Simulation summary

Within HSE06, tetragonal Pt5Cd (space group P4/mmm) is found to have a lowest optical phonon at the zone centre (negative if imaginary) of 30.32 cm⁻¹.
tetragonal SrRuRhSi2 (space group I-4m2) was studied in PBEsol, where its lowest optical phonon at the zone centre (negative if imaginary) equals 137.5 cm⁻¹, its resistivity from phonons at 300 K (in the basal plane) equals 24.45 μΩ cm, its resistivity from phonons at 300 K (along c) equals 13.09 μΩ cm, its electron-phonon coupling constant λ equals 0.272 and its electrons' mean free path at 300 K equals 8.918 nm.
orthorhombic HgF2 (space group Pnma) was studied in PBEsol, where its lowest optical phonon at the zone centre (negative if imaginary) equals 35.39 cm⁻¹.
tetragonal Sc2ZrIn (space group P4/mmm) was studied in r2SCAN, where its lowest optical phonon at the zone centre (negative if imaginary) equals 110.1 cm⁻¹.
Within PBEsol, Pt3Cd (space group Pm-3m) (remark: doubtful: differences from other cells or methods may come from unequal k-meshes, smearings or other settings) is found to have a lowest optical phonon at the zone centre (negative if imaginary) of 115.8 cm⁻¹.
Within HSE06+D3(BJ), monoclinic InAlSe3 (space group C2/m) (under 6 GPa) is found to have a lowest optical phonon at the zone centre (negative if imaginary) of 41.90 cm⁻¹.
Within rev-vdW-DF2, Pt2B (space group P63/mmc) is found to have a lowest optical phonon at the zone centre (negative if imaginary) of 25.45 cm⁻¹.
trigonal Sc5FeTe6 (space group P-31m) was studied in PBEsol, where its lowest optical phonon at the zone centre (negative if imaginary) equals 32.69 cm⁻¹.
In4TeSe2S (space group Cm) (-4.5% biaxial strain in the (100) plane) was studied in rVV10, where its lowest optical phonon at the zone centre (negative if imaginary) equals 36.86 cm⁻¹.
Within HSE06, rhombohedral SnPbS2 (space group R-3m) is found to have a lowest optical phonon at the zone centre (negative if imaginary) of -56.31 cm⁻¹.
Within PBEsol, AgHg2GaS4 (space group I-42m) (+2% biaxial strain in the (001) plane) is found to have a lowest optical phonon at the zone centre (negative if imaginary) of 29.18 cm⁻¹.
rhombohedral SiGe (space group R-3m) ((11-20)-plane biaxial strain: +1%) was studied in PBEsol, where its lowest optical phonon at the zone centre (negative if imaginary) equals 54.99 cm⁻¹.
Within HSE06, RbMgCl3 (space group Pm-3m) (+0.5% biaxial strain in the (110) plane) is found to have a lowest optical phonon at the zone centre (negative if imaginary) of 64.78 cm⁻¹.
Within r2SCAN+D3(BJ), β-BaZrP2O8 is found to have a lowest optical phonon at the zone centre (negative if imaginary) of -70.85 cm⁻¹, a mean electronic relative permittivity of 2.941, a long-wavelength refractive index (mean over directions) of 1.715 and a birefringence (extraordinary less ordinary index) of -0.002.
Within r2SCAN, hexagonal ScTiN (space group P-6m2) is found to have a lowest optical phonon at the zone centre (negative if imaginary) of 91.30 cm⁻¹.
TaVC (space group Cm) was studied in PBEsol, where its lowest optical phonon at the zone centre (negative if imaginary) equals 115.9 cm⁻¹, its electron-phonon coupling constant λ equals 0.270 and its electrons' mean free path at 300 K equals 5.325 nm.
Within r2SCAN, tetragonal NbRh2Hg (space group I4/mmm) ((001)-plane biaxial strain: -2%) is found to have a lowest optical phonon at the zone centre (negative if imaginary) of 95.61 cm⁻¹.
Within r2SCAN+D3(BJ), HgAlSI (space group P3m1) is found to have a lowest optical phonon at the zone centre (negative if imaginary) of 20.59 cm⁻¹.
Within r2SCAN, trigonal RhPt2Ga2 (space group P-3m1) is found to have a lowest optical phonon at the zone centre (negative if imaginary) of 95.38 cm⁻¹.
tetragonal Ta2CuAl (space group I4/mmm) was studied in PBEsol, where its lowest optical phonon at the zone centre (negative if imaginary) equals 113.4 cm⁻¹.
Within HSE06, tetragonal In3IrAu2 (space group P4/mmm) is found to have a lowest optical phonon at the zone centre (negative if imaginary) of 17.73 cm⁻¹.
InAl2P2Sb (space group Cm) was studied in LDA, where its lowest optical phonon at the zone centre (negative if imaginary) equals 66.39 cm⁻¹.
Within PBEsol, tetragonal SrAg2PbS4 (space group I-42m) (-1.5% uniaxial strain parallel to [100]) is found to have a lowest optical phonon at the zone centre (negative if imaginary) of 50.45 cm⁻¹.
Within r2SCAN, rhombohedral BeZn3S4 (space group R3m) (+2.4% uniaxial strain parallel to [1-100]) is found to have a lowest optical phonon at the zone centre (negative if imaginary) of 60.35 cm⁻¹, a mean electronic relative permittivity of 5.295 and a long-wavelength refractive index (mean over directions) of 2.301.